First-principles data

Within sX-LDA, the (100) facet of ErSF (#129) (film thickness 3.7 Å) (remark: not the ground state; doubtful: this k-mesh is coarse for a metal) is found to have an EA of 3.18 eV.
Within DFT (r2SCAN), a two-dimensional structure of PdP<sub>2</sub>S<sub>6</sub> (#5) (3L) is found to have an EA of 5.52 eV.